- tetragonal Sc$_2$Te (I4/mmm, tetragonal): DFT-HSE06 bulk modulus 77 GPa
- Ca2PdPtGe6 (Amm2): DFT-r2SCAN bulk modulus 87 GPa
- monoclinic PbCa$_2$SrTe$_2$Se$_2$ (P2/m, monoclinic): DFT-PBEsol bulk modulus 44 GPa
- trigonal Ga$_2$Ti$_6$N (P$\bar{3}$m1, trigonal): PET-OMat-S (machine-learned potential) bulk modulus 132 GPa
- tetragonal InPt$_2$Fe (P4/mmm, tetragonal): DFT-PBEsol (remark: not the ground state) bulk modulus 193 GPa
- La2PtTe (R-3m): HISS bulk modulus 62 GPa
- monoclinic ThCaBr$_6$ (C2/m, monoclinic): HSE06+D3(BJ) bulk modulus 19 GPa
- cubic GaY$_3$N (Pm$\bar{3}$m, cubic): DFT-PBEsol bulk modulus 96 GPa
- rhombohedral CdCaPH (R$\bar{3}$m, rhombohedral): rev-vdW-DF2 bulk modulus 51 GPa
- Ti3NbMoAl (I4/mmm): PET-MAD-S 1.6 (machine-learned potential) bulk modulus 127 GPa
- NbZr3Ti2N6 (P-3m1): PET-OMat-S (machine-learned potential) bulk modulus 253 GPa
- monoclinic VNb$_3$Ta (Cm, monoclinic): DFT-PBEsol bulk modulus 188 GPa
- rhombohedral RuLiCl$_6$ (R$\bar{3}$, rhombohedral): DFT-HSE06 (remark: not the ground state) bulk modulus 13 GPa
- tetragonal Al$_2$CuZr (P4/mmm, tetragonal): DFT-HSE06 bulk modulus 114 GPa
- trigonal CrWSi$_2$C$_4$ (P3m1, trigonal): SevenNet-0 (machine-learned potential) bulk modulus 211 GPa
- triclinic PbPt$_{10}$Ge (P$\bar{1}$, triclinic): MACE-MPA-0 (machine-learned potential) bulk modulus 187 GPa
- Ag2Cu2Al5In3 (Fmm2): PET-OMat-S (machine-learned potential) bulk modulus 65 GPa
- Nb2TiMo (F-43m): DFT-PBEsol bulk modulus 186 GPa
- Cs2AuScH6 (Cm): DFT-HSE06 bulk modulus 13 GPa
- trigonal HgCd$_5$Te$_6$ (P3m1, trigonal): DFT-PBEsol bulk modulus 41 GPa
- orthorhombic PbV$_5$ (Cmmm, orthorhombic): DFT-PBEsol bulk modulus 173 GPa
- GaBNAs (P-6m2): rev-vdW-DF2 bulk modulus 69 GPa
- tetragonal Li$_2$KSbS$_4$ (I$\bar{4}$2m, tetragonal): SevenNet-0 (machine-learned potential) bulk modulus 21 GPa
- monoclinic ZnHgCdMg$_2$Te$_5$ (Cm, monoclinic): DFT-r2SCAN bulk modulus 40 GPa
- MgY2Li (P4mm): DFT-PBEsol bulk modulus 35 GPa
- YHfPt4Al2 (P-6m2): PET-OMat-S (machine-learned potential) bulk modulus 146 GPa
- orthorhombic Nb$_3$HfC$_4$ (Cmmm, orthorhombic): PET-OMat-S (machine-learned potential) bulk modulus 272 GPa
- TiAuAl (I4mm): DFT-PBEsol bulk modulus 142 GPa
- cubic Al$_4$LuY$_3$ (Im$\bar{3}$m, cubic): DFT-PBEsol bulk modulus 69 GPa
- A15 AuTa$_3$: PET-OMAD-S (machine-learned potential) bulk modulus 195 GPa
- hexagonal LaTeF (P6$_3$/mmc, hexagonal): DFT-PBEsol bulk modulus 76 GPa
- CaRuRhAs2 (I-4m2): optB88-vdW bulk modulus 76 GPa